- SiH2Cl2 adsorbate on the NiSi(111) slab with mixed Ni–Si termination and a pre-existing adlayer of 1.7 CH2CHCH2 units per nm², periodic surface cell of 1.16 square nanometres: RPBE//rev-vdW-DF2 (remark: the same calculation in rev-vdW-DF2 missed its lab check on clean surfaces) Ead (negative = bound) 0.21 eV, change in adsorption energy relative to the clean surface (positive = weaker binding) 0.00 eV
- diffusion of aluminum along the Σ3 (112)[1-10] symmetrical tilt grain boundary in face-centered cubic rhodium: RPBE (remark: the same calculation in r2SCAN missed its lab check) energy of the segregated solute minus that at its most stable site in bulk Rh -0.09 eV
- amorphous oxide with a metal composition of In:Ga:Zn = 1:3:2, In atom (bonded to 6 O; 2.78 Å from the defect) at interstitial H (charge -1; as a hydroxyl; nearest metals Ga at 2.3 Å, Zn at 2.4 Å, Zn at 2.7 Å, In at 2.8 Å and Ga at 2.8 Å): r2SCAN (remark: not checked against measurements; a learned potential made the glass; metals trap two of the electrons, and in HSE06 such forms are almost never as stable as charge +1; includes a lasting rearrangement of the glass; without the cell's charged background, about 0.2 eV higher per unit of positive charge; with the core hole its sign may differ) In 1s binding energy shift without final-state effects, relative to the In average in the defect-free film -0.02 eV, change in the atom's initial-state In 1s binding energy on introducing the defect -0.26 eV
- Be-doped GaP (F-43m, 3.9×10²⁰ cm⁻³, 1.56% of Ga sites substituted), neutral dopants arranged periodically, fixed undoped r2SCAN cell, without spin-orbit interaction: r2SCAN (remark: the same calculation in HSE06 missed its lab check) calculated bandgap shift upon doping, measured between the host-like band edges -0.003 eV